First-principles data

Crystal & System & Method & Remark & Vertical level above valence band of amorphous InGa3Zn2O8 (charge 0 to +1) [eV] & Relaxation energy after the vertical transition (charge 0 to +1) [eV] & Mass-weighted displacement ΔQ between the charge states (+1/0) [amu^½ Å] \\
\hline
O vacancy near the amorphous Al$_{2}$O$_{3}$/amorphous InGa$_{3}$Zn$_{2}$O$_{8}$ interface & 0.7 Å from interface 1 in a-Al$_{2}$O$_{3}$, coordinated by 3 Al & HSE06 & one site in one model; one charge is only metastable; this method missed its lab check; includes rebonding & 1.81 & 1.53 & 5.1 \\